Ti3Ag in P4/nmm; r²SCAN; B0 112 GPa
Cu2MgSiSe4 in Pmn21; r²SCAN; largest principal value of the r2SCAN BTE lattice thermal conductivity tensor at 300 K 3.74 W m⁻¹ K⁻¹; directionally averaged lattice thermal conductivity κl at 300 K for a monoisotopic composition (Peierls–Boltzmann equation, r2SCAN) 3.57 W m⁻¹ K⁻¹; proportion of heat-carrying phonon scattering due to four-phonon interactions in an r2SCAN BTE calculation at 300 K 13.5 %; Λ at κ_cum/κL = 0.5 (r2SCAN phonon BTE, 300 K) 130.9 nm; phononic thermal conductivity κph parallel to the crystallographic a axis at 300 K from the BTE at the r2SCAN level 3.74 W m⁻¹ K⁻¹; lattice thermal conductivity along the b axis at 300 K (BTE, r2SCAN) 3.08 W m⁻¹ K⁻¹